First-principles data

AcBiRb$_{2}$S$_{4}$ (space group #10), at 2 GPa by r²SCAN → ⟨ε$_{∞}$⟩ 5.314, isotropically averaged refractive index n(λ → ∞) 2.305
NaBC (space group P63/mmc), +1.5% biaxial strain in the (0001) plane by GGA-PBEsol (remark: doubtful) → ⟨ε$_{∞}$⟩ 8.901, isotropically averaged refractive index n(λ → ∞) 2.983
alpha-N$_{4}$Si$_{3}$ (space group #159) by GGA-PBEsol → ⟨ε$_{∞}$⟩ 4.329, isotropically averaged refractive index n(λ → ∞) 2.080, signed birefringence (n$_{ε}$ − n$_{ω}$) -0.017; vs lab value: refractive index = 2.1 (α, single crystal); N4Si3 (amorphous): electronic permittivity = 4.2
Mg2CdZnO4 (space group P-4m2), +1% uniaxial strain along [001], other dimensions held by GGA-PBEsol (remark: doubtful) → ⟨ε$_{∞}$⟩ 4.213, isotropically averaged refractive index n(λ → ∞) 2.053